We ran PBEsol on rhombohedral Ga2Al2BAs5 (R3m) and found that its volume per atom is 20.9 Å³ per atom. When a neutral vacant cobalt site (VCo) in hexagonal CaCo3B2 (P6/mmm) (36-atom supercell) is calculated with r²SCAN+rVV10, the electronic density of states near the Fermi level (within about 0.4 eV) is 0.396 states/eV per atom. We ran PBEsol on tetragonal Fe4Rh5Cu (101) (P4/mmm) (thickness t = 5.8 Å) and found that its magnetic moment is 1.68 μB/atom. When gallium incorporated on the aluminum sublattice (GaAl) in rhombohedral MgLaPt4Al2 (R-3m) (1 out of 8) is calculated with r²SCAN+SOC, the electronic density of states near the Fermi level (within about 0.4 eV) is 0.359 states/eV per atom. We ran LC-ωPBE on CaGa4O7 (C2/c) and found that its theoretical max. energy gap near E_F is 10.09 eV and its theoretical highest occupied to lowest unoccupied eigenvalue gap is 10.09 eV. We ran LDA on cadmium incorporated on the thallium sublattice (CdTl) in cubic Tl2ReCl6 (Fm-3m) (1 out of 8) (remark: not the ground state; doubtful: it includes the strain energy of another functional's geometry) and found that its substitution energy E_sub is 1.63 eV. We ran HSE06 on iron incorporated on the zirconium sublattice (FeZr) in monoclinic ZrGeO4 (C2/c) (1 out of 4) (remark: doubtful) and found that its theoretical max. energy gap near E_F is 2.474 eV. When monoclinic Li2CaBr4 (110) (C2/m) (thickness t = 12.1 Å) is calculated with HSE06, the valence band maximum below the vacuum level is 7.82 eV. When oxygen incorporated on the nitrogen sublattice (ON) (next to 2 In, 2 Sc and 2 Y) in tetragonal Y2Sc3In3N8 (P-4m2) (1 out of 16) is calculated with r2SCAN, the length of lattice vector a is 4.670 Å, the lattice parameter c is 9.368 Å, the average of the 6 shortest interatomic distances from the doping site is 2.386 Å and the atomic volume change ΔΩ/Ω_0 is 0.284 %. We ran SevenNet-l3i5 (machine-learned potential) on orthorhombic ErSeO3Cl (Pnma) and found that its formation enthalpy is -2.06 eV/atom. When orthorhombic MgH2OCl2 (001) (Pnma) (thickness t = 16.9 Å) is calculated with HSE06, the theoretical E_g (direct) is 3.326 eV. We ran vdW-DF2 on orthorhombic Ti2WCo (Cmmm) and found that its longitudinal wave velocity of the polycrystalline aggregate is 5.035 km s⁻¹, its transverse wave speed c_T in a polycrystalline solid is 2.464 km s⁻¹ and its elastic Debye temperature θ_D is 330.7 K.